Computed values

Q: What does DFT-PBEsol give for ordered Ge1.5Si1.5N4 [R3, #146] (ε_[0001] = -1.5%, uniaxial)?
A: The lattice parameter a is 9.402 angstrom, the c-axis lattice parameter is 5.669 angstrom, the density is 4.755 g/cm3, the average nearest-neighbor distance ⟨dNN⟩ is 1.761 angstrom, the minimum distance from Si to its nearest neighbors is 1.729 angstrom and the longest Si bond length in the first coordination shell is 1.789 angstrom.

Task: estimate the DFT-PBE result for ordered ZrS1.8Se0.2 [P3m1, #156] (remark: doubtful: the gap is so narrow that the bands may be inverted).
Answer: orientationally averaged effective hole mass (harmonic average) 0.300 m_e

Q: What does GW (G₀W₀@PBE) give for InAl2PAs2 [Cm]?
A: The theoretical band-gap energy is 1.87 eV.

Task: estimate the HSE03 result for a 2D slab of Cr4S3OBr4 (+1% equibiaxial in-plane strain).
Answer: highest spin moment of any atom 3.105 μ_B